Computed values

At the PBEsol ΔSCF on r²SCAN+rVV10 geometries level, a surface W atom (bonded to 10 W, and to S of the adsorbate; level with the adsorbate-free surface's top heavy atom; one of 2 alike) beside intact adsorbed BuSH on clean W(110) surface (coverage 0.88 × 10¹⁴ cm⁻²) (remark: its lab check passed, but had no case like this; at best metastable, as a reacted form is lower) shows a W 4f7/2 binding energy (referenced to the Fermi level, calibrated to one measured line) of 31.18 eV and a W 4f7/2 chemical shift referenced to the substrate's own W 4f7/2 line of -0.21 eV.